DFT results

| formula | symmetry | system | theory | result |
|---|---|---|---|---|
| Ge4 Ni1 | #65 | no spin | r2SCAN | energy of formation 0.3 eV/atom |
| Ti2ReAl | Cmcm | - | r2SCAN | energy of formation -0.5 eV/atom |
| Co1 Ga1 Ni6 | #123 | - | r2SCAN | shear modulus 100 GPa; Young's modulus 259 GPa |
| Co1 O7 Se1 W1 | #31 | - | r²SCAN+U+rVV10 | lead of parallel spins over the best other order -9 meV per magnetic atom |
| CsHgF2 | P4/nmm | - | r2SCAN | density 6.33 g/cm³; energy above competing phases 35 meV/atom; cohesive energy 2.80 eV/atom |
| Fe2Rh3Be4Si | P4/mmm | double counting: fixed, bands: pbesol, kelvin: 600 | PBEsol+DMFT at 600 K with a fixed double counting, paramagnetic | paramagnet's gap by DMFT 0.0 eV; mass enhancement by DMFT 1.71; electronic heat capacity coefficient γ by DMFT, per formula unit 27.6 mJ/(mol K²); paramagnet's largest lasting local moment along one axis by DMFT 0.71 μB; largest instantaneous local moment along one axis by DMFT 1.80 μB |
| Cu1 O5 Sb2 Sr1 | #2 | - | r2SCAN | energy of formation -1.7 eV/atom |
| La1 Mo2 N6 Y1 | #61 | - | r2SCAN | net moment 0.0 μB/atom |
| beta-silicon nitride | #176 | - | derived from r²SCAN and from diffusion Monte Carlo on cohesion (with LDA's fixed nodes) | cohesive energy per volume by diffusion Monte Carlo 0.585 eV/Å³ |
| Cu2ZnGe2 | P-3m1 | - | r2SCAN | volume 15 Å³/atom |
| Ba4 Ga1 Li1 Sb4 | #50 | - | r²SCAN+rVV10 | volume 36 Å³/atom |
| In1 Pa2 Sb1 | #139 | - | r2SCAN | volume 26 Å³/atom |